DFT results

HfTiInN [P-3m1, trigonal] / r2SCAN / partial DOS of Hf 5d states at EF per eV and Hf atom: 0.40 / partial DOS of Ti 3d states at EF per eV and Ti atom: 1.01 / partial DOS of In 5s states at EF per eV and In atom: 0.013 / partial DOS of In 5p states at EF per eV and In atom: 0.13 / partial DOS of N 2p states at EF per eV and N atom: 0.041